First-principles data

Q: What does r²SCAN give for intermetallic CrVCo4Al2 (R-3m, no. 166)?
A: The density of states within about 0.2 eV of the Fermi energy is 0.412 states/eV per atom, the near-E_F spin polarization is 99.56 % and the largest single-site spin moment (m_max) is 2.156 Bohr magnetons.

Q: What does r²SCAN give for intermetallic PdAuCu3 (C2/c, no. 15) (+3% shear strain between [010] and [100])?
A: The density of states within about 0.2 eV of the Fermi energy is 0.290 states/eV per atom, the total energy per atom referenced to zero strain is 2.553 meV/atom and the shear component of the stress tensor is 2.033 GPa.